First-principles data

* Co_Ti at the coincidence-site interface between C54 TiSi2(001) and WC-structure TaN(0001) terminated by Ta, one solute atom in 1.38 nm², cells matched 7:19 at the surfaces, in-plane twist 4.2°, TaN strains -1.2% and -1.8%, abc setting ordered shortest to longest: r2SCAN (remark: this method missed its lab check; an idealized interface, with no sites tried inside the TaN; may depend strongly on the coverage; the host has moments that may be an artifact; the fracture surfaces are metastable; the conductor would break within itself first) Rice-Wang change in the work of separation per solute atom (negative if embrittling) (solute on the TaN fracture surface) 1.08 eV, change in the work of separation per area (solute on the TaN fracture surface) 0.13 J/m²
* SiH3(NMe2) adsorbed on Si(100)-(2×1), with one Br on each dimer atom, molecularly adsorbed at 0.85 per nm²: r2SCAN+rVV10 shortest nonbonded distance from adsorbate N to surface Br 3.08 Å, largest change in Si-H bond length on adsorption 0.011 Å
* aqueous-phase scission of the silicon–oxygen bond in SiF3-OSiH3 (a molecular model for SiO2) by the HF2⁻ ion, explicit solvation by 6 further H2O, 1 mol dm⁻³ etchant, by an associative mechanism: ωB97M-V/C-PCM//B3LYP-D4 (remark: this method missed its lab check) Gibbs energy barrier at 25 °C (largest rise from the reactants or any minimum reached first) 35.3 kJ/mol, log10 of the Eyring rate per bond in s⁻¹ (25 °C, 1 mol/L of etchant) 6.6
* the reaction SiH3Cl* → SiH2Cl* + H* on Si-terminated Mo3Si(110) precovered with 7.4 Br per nm², 1.35 nm² cell: RPBE//rev-vdW-DF2 (remark: the layer rearranges into a higher form than its reference, and a lower one may exist; the reactant is unbound in this method, so this means little) activation barrier from the adsorbed reactant 1.83 eV
* F added to a threefold-coordinated C atom (bonded to three Si) near the 4H-SiC(11-20)–SiO2 interface, 0.9 Å from interface 2, 4H-SiC side: HISS (remark: one site in one model; a lower structure may be missing; the passivant doesn't stay bonded at the defect; the defect moves or rebonds away from this site; its depth differs with its charge; the same calculation in HSE06 missed its lab check) transition level above valence band of 4H-SiC (0/-1) 2.17 eV
* on Ir(100), the step Ir(cyclo-CCHCHCHCH)(CO)2(a) → Ir(CO)2(a) + cyclo-CCHCHCHCH(a): harmonic transition-state theory on RPBE//rev-vdW-DF2 (remark: an adsorbate's ring lies on the surface, and has nearly left its metal) log10 of the forward rate constant in s⁻¹ (200 °C) 5.6, log10 of the forward rate constant in s⁻¹ (300 °C) 6.9, log10 of the forward rate constant in s⁻¹ (400 °C) 7.8
* monoclinic (P21/c) ZrO2 with Ga on 3.12% of the cation sites and V on 3.12% of the cation sites, stress-free, one quasi-random Zr30GaVO64 cell: r2SCAN+rVV10 (remark: not checked against measurements) mean optical permittivity 4.96
* gaseous PCl2(SH), name: dichloro(sulfanyl)phosphine: binary-encounter-Bethe (BEB) theory on G0W0 levels//ωB97X-D3(BJ) (remark: this method missed its lab check) peak total electron-impact ionization cross section 14.5 Å²
* InAs cluster In(OH)2(H2O)-AsH2, first transition state of aqueous In-As bond oxidation by H2O2, 1 further explicit water, etchant at 1 mol/L, multistep oxidation; at this point: As-O forms and O-O breaks: ωB97M-V/SMD//B3LYP-D4 (remark: probably too high, as this functional overestimates saddles with a long O-O bond) In-As Wiberg bond order (bond to the leaving group) 0.82, intrinsic atomic orbital charge on the central In 1.33 e, intrinsic atomic orbital charge on the leaving As 0.01 e
* amorphous InGaZnO4 cooled from the melt at 3 K/ps, Zn atom (bonded to 4 O at 1.94 to 2.09 Å), pristine structure from quench run 6: r2SCAN (remark: such values missed their lab check; a learned potential made the glass; the sign means little, as η is near 1) quadrupole coupling C_Q of ⁶⁷Zn -12.1 MHz, field-gradient asymmetry η 0.90
* monoclinic zirconium dioxide, Sc_Zr–Al_Zr complex, charge -1, spin 1/2, about C1 symmetry, nucleus: Al with 6 O at 1.86 to 2.05 Å, part of the defect, 2.05 Å from the atom with the most spin: DD-PBE0 on HSE06 geometries (remark: this charge is never the stable one; the isotropic part lacks core polarization) isotropic ²⁷Al hyperfine coupling a -18.6 MHz, axial ²⁷Al hyperfine coupling b (A∥ = a + 2b) 0.90 MHz
* CuAu-type InGaAs2, Au_Ga center, In and Ga in alternate (001) planes (the real alloy is mostly random), charge 0, atom: Ga with 4 As at 2.43 to 2.49 Å, 4.3 Å from the defect: r2SCAN ΔSCF (remark: such values missed their lab check, which had only other elements; one k-point can split like atoms by about 0.3 eV) initial-state part of the Ga 2p shift (relative to the perfect crystal) -0.13 eV
* InAl3P4 (P-43m), C_i center, atomically ordered alloy: DD-RSH-CAM (remark: a lower state may be missing; this method missed its lab check on levels) emission width at 300 K (hole capture at charge 0) 0.26 eV
* rhodium metal (Fm-3m), brittle cleavage along a (111) sheet of S solutes occupying Rh lattice sites, sulfur sheet concentration 4.0/nm², equivalent to 1 in every 4 primitive planar cells, neutral supercell, split at an interlayer distance of 2.19 Å: PBEsol on rescaled r2SCAN geometries (remark: not checked against measurements; may be of another magnetic state) change in the rigid work of separation per S atom (from the pure crystal's) -1.59 eV, peak traction (in rigid separation, estimated at r2SCAN's peak opening) 29.9 GPa, relative change in the peak traction (from the pure crystal's, estimated at r2SCAN's peak opening) -21.1 %
* reaction MoO2(acac)2* → MoO(acac)2* + O* on Mo(321) precovered with 1.2 acac per nm², 1.67 nm² cell, acac: acetylacetonate: optB88-vdW//rev-vdW-DF2 (remark: the same calculation in rev-vdW-DF2 missed its lab check on clean surfaces' barriers; the saddle has no imaginary mode on a rigid slab; the clean surface was searched harder than the layer; it binds differently on the clean surface) energy of the transition state less that on the clean surface, both relative to the gas 0.41 eV
* gaseous PtOBr2, name: dibromooxoplatinum: G0W0@ωB97X-D3(BJ)//ωB97X-D3(BJ) (remark: not checked against measurements; a ground state's spin is unsure) binding energy of occupied level 13 (counted from the highest, with levels of like energy grouped) 13.3 eV, binding energy of occupied level 14 (counted from the highest, with levels of like energy grouped) 13.3 eV, binding energy of occupied level 15 (counted from the highest, with levels of like energy grouped) 13.7 eV, binding energy of occupied level 16 (counted from the highest, with levels of like energy grouped) 14.2 eV, binding energy of occupied level 17 (counted from the highest, with levels of like energy grouped) 14.5 eV, binding energy of occupied level 18 (counted from the highest, with levels of like energy grouped) 14.9 eV
* wurtzite Zn0.67Mg0.33O with gallium substituted on 8.33% of cation sites and a compensating cation-vacancy concentration of 4.17% of cation sites, relaxed lattice parameters and positions (zero stress), one Zn26Mg16Ga4O48 SQS, no configurational averaging: r2SCAN+rVV10 mean Born effective charge of O (perpendicular to c) -1.95 e, mean Born effective charge of O (along c) -2.01 e
* bond scission in MoOBr* yielding MoBr* + O* on hexagonal MoSi2(10-11) terminated by Si atoms: harmonic transition-state theory on optB88-vdW//rev-vdW-DF2 (remark: the same calculation in rev-vdW-DF2 missed its lab check on barriers) log10 of the forward rate constant in s⁻¹ (200 °C) 8.6, log10 of the forward rate constant in s⁻¹ (300 °C) 9.4, log10 of the forward rate constant in s⁻¹ (400 °C) 9.9, log10 of the backward rate constant in s⁻¹ (300 °C, per site at unit coverages) 10.0
* a-GaZnO (Ga:Zn = 5:1), O atom (bonded to 2 Ga and 1 Zn at 1.83 to 1.91 Å) (the higher in coupling of 2 such), pristine structure from quench run 6: HSE06 on r2SCAN geometries (remark: such values missed their lab check; a learned potential made the glass) quadrupole coupling C_Q of ¹⁷O 5.29 MHz
* V_O + H near the Al2O3/In0.5Ga0.5As(001) interface with cation termination, 0.1 Å deep in In0.5Ga0.5As, from interface 1 at its cation-terminated top (001) face bordering Al2O3: r2SCAN (remark: one site in one model; the passivant doesn't stay bonded at the defect; not checked against measurements) binding energy (positive if bound) relative to a free H atom (charge 0 before and after) 1.44 eV, binding energy (positive if bound) relative to a free H atom (charge -1 before and after) 3.24 eV, binding energy (positive if bound) relative to a free H atom (Fermi level at the VBM of In0.5Ga0.5As) 2.45 eV, binding energy (positive if bound) relative to a free H atom (Fermi level at mid-gap of In0.5Ga0.5As) 2.36 eV, binding energy (positive if bound) relative to a free H atom (Fermi level at the CBM of In0.5Ga0.5As) 2.26 eV
* (-111) HfF4, reaction Hf* + 4 F* + 2 Al(CH3)3(g) → Hf vacancy + HfF2(CH3)2(g) + 2 AlF(CH3)2(g) at a top Hf atom (originally bonded to 6 F), 1.78 nm² surface cell: HSE06-D3(BJ)//r2SCAN+rVV10 (remark: r2SCAN+rVV10 missed its lab check on which materials etch) overall reaction energy per atom removed 3.16 eV
* gas-phase protolysis Ti(CH3)2Cp2 + HI → Ti(CH3)Cp2I + CH4: r2SCAN-D4//ωB97X-D3(BJ) (remark: the same calculation in ωB97M-V missed its lab check on activation energies) transition-state enthalpy at 298 K (relative to the separated reactants, singlet path, step 1 of 2) -10.3 kJ/mol
* Mg at the (21-31) twin interface of hcp Ru, solute on the Ru site 2.4 Å away from the interface plane, boundary area of 0.93 nm² per solute atom: r2SCAN (remark: this method missed its lab check) segregation energy from a substitutional site in bulk Ru (negative if bound) -0.46 eV
* α-quartz SiO2(0001) with 9.7 F per nm², after adsorbing 1.4 HF per nm², removal of one surface atom as H2O(g), 1.44 nm² cell: r2SCAN+rVV10 (remark: not checked against measurements; a rebuilt layer, which a real surface needn't reach; an upper bound) removal energy (at the easiest site found, with any ligands taken from the surface) 0.35 eV
* a-InGaZnO (In:Ga:Zn = 1:2:1), In atom (bonded to 6 O; 3.67 Å from the defect) at interstitial H (charge +1; as a hydroxyl; nearest metals Zn at 2.2 Å, Zn at 2.6 Å, Ga at 2.7 Å, Ga at 2.8 Å and In at 2.9 Å): HSE06 on r2SCAN geometries (remark: such values missed their lab check, which had only other elements; a learned potential made the glass) quadrupole coupling C_Q of ¹¹⁵In 188 MHz
* sapphire (aluminum oxide), Au_Al center, charge -1, spin 1/2, about C1 symmetry, nucleus: O with 3 Al at 1.78 to 1.90 Å and 1 Au at 2.42 Å, 2.42 Å from the atom with the most spin: HSE06 isotropic ¹⁷O hyperfine coupling a 6.95 MHz, axial ¹⁷O hyperfine coupling b (A∥ = a + 2b) 0.58 MHz, quadrupole coupling eQVzz/h of ¹⁷O 3.25 MHz, field-gradient asymmetry η 0.58, net spin on the atom (in its Voronoi cell) -0.008 electrons, net s spin on the atom (in its PAW sphere) -0.001 electrons
* bare GaN(10-10), N atom (bonded to N, and to N of the surface) of intact adsorbed N2O, coverage 1.01 per nm²: PBEsol ΔSCF on r2SCAN+rVV10 geometries (remark: not checked against measurements) core-level N 1s binding-energy shift (relative to N bonded to N in gaseous N2O) -3.70 eV
* hafnon (hafnium orthosilicate), Sc_Hf center, total magnetization (μB): 1 for q = 0, 0 for q = -1: r2SCAN (remark: the same atoms are lower as another defect; depends on the cell's size) mass-weighted displacement ΔQ between the charge states (0/-1) 0.42 amu^½ Å, largest displacement of an atom between the charge states (0/-1) 0.01 Å
* the gas-phase dissociation Co(CO)2(NO)(NH3)⁻ (in loosely held pieces) → Co(CO)2(NO)⁻ + NH3: ωB97M-V//ωB97X-D3(BJ) (remark: not checked against measurements; spin-contaminated) dissociation energy at 0 K 0.21 eV
* Si dangling bond (backed by two Si and one O) with Sb in place of the Si near the interface of HfO2/SiO2 on Si(001), 0.5 Å from the bottom SiO2/Si(001) interface (interface 4), on the Si side: r2SCAN (remark: one site in one model; not checked against measurements) passivation reaction energy (negative if exothermic) exchanging atoms with rhombohedral Sb and Si (Fermi level at mid-gap of Si) 0.00 eV
* H_i close to the Si(111)–Si3N4 boundary, site in a-Si3N4 at 3.1 Å from interface no. 2, coordinated by 2 Si in the +1 state and by 1 Si in the -1 state: HISS (remark: one site in one model; shallow levels aren't counted; includes a wider rearrangement of the stack) stable charge across the gap of Si 1 e
* dititanium nitride (P4_2/mnm), P_i diffusion, P on the N site with that atom kicked out in the ground state, along the fastest diffusion direction, [001], PH3 and H2 at 1 bar each, assuming a dilute solution and no compound formation: r2SCAN + harmonic transition-state theory (remark: not checked against measurements; the lowest interstitial has a host atom off its site, which may take a high barrier to reach; in the undisturbed crystal it would dissolve less, bind to vacancies more strongly and perhaps move faster; one saddle of the network is mostly a move of host atoms, with an assumed prefactor; a lower path may have been missed; reaching this path from the most stable site may cost more; beyond the dilute limit, so only a formal value) log10 of the permeability in atoms/(m s) (800 °C) 16.2